hexagonal vanadium silicide VSi₂ (P6₂22, #180), self-supporting film (orientation (101̄1), thickness 0.41 nm), 9-layer slab, Si-terminated on both sides, outermost Si–Si interlayer spacing 0.60 Å before relaxation
functional: PBEsol on rescaled r2SCAN geometries
highest atom-resolved magnetic moment: 0.82 μB
minimum local magnetic moment (negative if antiparallel to the largest): -0.01 μB
net magnetic moment per 11-atom cell (sum of atomic moments): 1.08 μB

tetragonal Al-Hf compound Al₃Hf (I4/mmm, #139), free-standing [001] nanowire (d = 0.63 nm), D0₂₂ structure, 16 atoms per repeat, Al₁₂Hf₄
functional: RPBE on rescaled r2SCAN geometries
remark: partly reconstructed from the ideal cut
highest atom-resolved magnetic moment: 0.28 μB
minimum local magnetic moment (negative if antiparallel to the largest): 0.00 μB
net magnetic moment per 16-atom cell (sum of atomic moments): 1.01 μB